First-principles data

Task: estimate the r²SCAN result for intermetallic BaCu2Ga (R-3m, rhombohedral).
Answer: bulk modulus 56 GPa

Q: What does r²SCAN+U give for chromium zirconium oxide (CrZr2O6) (P-1, triclinic)?
A: The bulk modulus is 222 GPa.

Task: estimate the r²SCAN+U result for PdNi15Si8O32 (C2/m, monoclinic).
Answer: bulk modulus 222 GPa

Q: What does r²SCAN+rVV10 give for praseodymium zinc iodide (Pr2Zn2I) (P6_3/mmc, hexagonal)?
A: The bulk modulus is 44 GPa.